Crystal & Space group & System & Method & Remark & Seebeck coefficient at 600 K and a carrier concentration of 1e+18 cm⁻³ [μV/K] & Seebeck coefficient at 600 K and a carrier concentration of 1e+19 cm⁻³ [μV/K] & Seebeck coefficient at 600 K and a carrier concentration of 1e+20 cm⁻³ [μV/K] & Seebeck coefficient at 600 K and a carrier concentration of 1e+21 cm⁻³ [μV/K] \\
\hline
BaAsS$_{2}$ & P2$_{1}$/c & CB electrons & HSE06 with spin–orbit coupling & - & -613 & -415 & -222 & -65 \\
Na$_{2}$Pd(SeO$_{4}$)$_{2}$ & P$\bar{1}$ & hole carriers & HSE06 with spin–orbit coupling & The holes are so heavy that they may hop rather than move in bands, which the calculation assumes & 805 & 607 & 408 & 203 \\
alpha-NaFeO2-type SrHfN2 & R-3m & electrons & r²SCAN with spin–orbit coupling & The undoped crystal's own electrons and holes change the coefficient by 10 μV/K or more up to 10¹⁸ per cm³ at 600 K and up to 10¹⁹ at 900 K, and the second set's often at heavier doping and lower temperature too. Those values hang on the gap, and on giving electrons and holes the same relaxation time. r2SCAN usually makes a gap too narrow. HSE06 gives these bands a gap of 1.13 eV & -535 & -353 & -169 & -50 \\
MgBeTe$_{2}$ & Pmn2$_{1}$ & hole carriers & HSE06 with spin–orbit coupling & - & 538 & 344 & 177 & 64 \\